Calculations on negative charge carriers (e⁻) in Rb2ScSi4O10F (space group No. 87) with HSE06 + spin-orbit coupling yield a Seebeck coefficient at 900 K (doping 1e+18 per cm³) of -574 μV/K, a Seebeck coefficient at 900 K (doping 1e+19 per cm³) of -377 μV/K and a Seebeck coefficient at 900 K (doping 1e+20 per cm³) of -194 μV/K.
With r2SCAN + spin-orbit coupling, we obtain for holes in Rb2AgAsS4 (space group P-1) a Seebeck coefficient at 900 K (doping 1e+18 per cm³) of 790 μV/K, a Seebeck coefficient at 900 K (doping 1e+19 per cm³) of 592 μV/K, a Seebeck coefficient at 900 K (doping 1e+20 per cm³) of 394 μV/K and a Seebeck coefficient at 900 K (doping 1e+21 per cm³) of 199 μV/K.
With HSE06 + spin-orbit coupling, we obtain for holes in InNbO4 (space group C2/m) a Seebeck coefficient at 900 K (doping 1e+18 per cm³) of 822 μV/K, a Seebeck coefficient at 900 K (doping 1e+19 per cm³) of 624 μV/K, a Seebeck coefficient at 900 K (doping 1e+20 per cm³) of 426 μV/K and a Seebeck coefficient at 900 K (doping 1e+21 per cm³) of 232 μV/K.
With HSE06 + spin-orbit coupling, we obtain for p-type conduction in ordered AgGa0.5Al0.5O2 (space group No. 164) a Seebeck coefficient at 900 K (doping 1e+18 per cm³) of 864 μV/K, a Seebeck coefficient at 900 K (doping 1e+19 per cm³) of 665 μV/K, a Seebeck coefficient at 900 K (doping 1e+20 per cm³) of 467 μV/K and a Seebeck coefficient at 900 K (doping 1e+21 per cm³) of 267 μV/K.
Calculations on p-type conduction in scandium(III) sulfide (space group No. 15) with r2SCAN + spin-orbit coupling yield a Seebeck coefficient at 900 K (doping 1e+18 per cm³) of 708 μV/K, a Seebeck coefficient at 900 K (doping 1e+19 per cm³) of 514 μV/K, a Seebeck coefficient at 900 K (doping 1e+20 per cm³) of 325 μV/K and a Seebeck coefficient at 900 K (doping 1e+21 per cm³) of 170 μV/K.
Calculations on negative charge carriers (e⁻) in orthorhombic bismuth trifluoride with r2SCAN + spin-orbit coupling yield a Seebeck coefficient at 900 K (doping 1e+18 per cm³) of -810 μV/K, a Seebeck coefficient at 900 K (doping 1e+19 per cm³) of -611 μV/K, a Seebeck coefficient at 900 K (doping 1e+20 per cm³) of -413 μV/K and a Seebeck coefficient at 900 K (doping 1e+21 per cm³) of -215 μV/K.
With r2SCAN + spin-orbit coupling, we obtain for p-type conduction in bismuth niobate (space group No. 52) a Seebeck coefficient at 900 K (doping 1e+18 per cm³) of 810 μV/K, a Seebeck coefficient at 900 K (doping 1e+19 per cm³) of 612 μV/K, a Seebeck coefficient at 900 K (doping 1e+20 per cm³) of 414 μV/K and a Seebeck coefficient at 900 K (doping 1e+21 per cm³) of 215 μV/K.
Calculations on negative charge carriers (e⁻) in Y4Te3Se4 (space group No. 12) with r2SCAN + spin-orbit coupling yield a Seebeck coefficient at 900 K (doping 1e+18 per cm³) of -728 μV/K, a Seebeck coefficient at 900 K (doping 1e+19 per cm³) of -531 μV/K, a Seebeck coefficient at 900 K (doping 1e+20 per cm³) of -333 μV/K and a Seebeck coefficient at 900 K (doping 1e+21 per cm³) of -131 μV/K.
With r2SCAN + spin-orbit coupling, we obtain for negative charge carriers (e⁻) in cesium platinum carbide Cs2PtC2 (space group No. 164) (remark: The undoped crystal's own electrons and holes change the coefficient by 10 μV/K or more up to 10¹⁸ per cm³ at 900 K, and the second set's often at heavier doping and lower temperature too. Those values hang on the gap, and on giving electrons and holes the same relaxation time. r2SCAN usually makes a gap too narrow. HSE06 gives these bands a gap of 1.53 eV) a Seebeck coefficient at 900 K (doping 1e+18 per cm³) of -420 μV/K, a Seebeck coefficient at 900 K (doping 1e+19 per cm³) of -436 μV/K, a Seebeck coefficient at 900 K (doping 1e+20 per cm³) of -259 μV/K and a Seebeck coefficient at 900 K (doping 1e+21 per cm³) of -117 μV/K.
With r2SCAN + spin-orbit coupling, we obtain for p-type conduction in ScAlTeO6 (space group No. 163) a Seebeck coefficient at 900 K (doping 1e+18 per cm³) of 898 μV/K, a Seebeck coefficient at 900 K (doping 1e+19 per cm³) of 700 μV/K, a Seebeck coefficient at 900 K (doping 1e+20 per cm³) of 501 μV/K and a Seebeck coefficient at 900 K (doping 1e+21 per cm³) of 303 μV/K.
Calculations on p-type conduction in strontium zinc molybdenum oxide Sr2ZnMoO6 (space group No. 87) with r2SCAN + spin-orbit coupling yield a Seebeck coefficient at 900 K (doping 1e+18 per cm³) of 835 μV/K, a Seebeck coefficient at 900 K (doping 1e+19 per cm³) of 636 μV/K, a Seebeck coefficient at 900 K (doping 1e+20 per cm³) of 438 μV/K and a Seebeck coefficient at 900 K (doping 1e+21 per cm³) of 240 μV/K.
Calculations on negative charge carriers (e⁻) in tantalum dioxide (space group No. 88) with r2SCAN + spin-orbit coupling (remark: The undoped crystal's own electrons and holes change the coefficient by 10 μV/K or more up to 10¹⁹ per cm³ at 600 K and up to 10²⁰ at 900 K, and the second set's often at heavier doping and lower temperature too. Those values hang on the gap, and on giving electrons and holes the same relaxation time. r2SCAN usually makes a gap too narrow. HSE06 gives these bands a gap of 1.32 eV) yield a Seebeck coefficient at 900 K (doping 1e+18 per cm³) of -225 μV/K, a Seebeck coefficient at 900 K (doping 1e+19 per cm³) of -280 μV/K, a Seebeck coefficient at 900 K (doping 1e+20 per cm³) of -387 μV/K and a Seebeck coefficient at 900 K (doping 1e+21 per cm³) of -220 μV/K.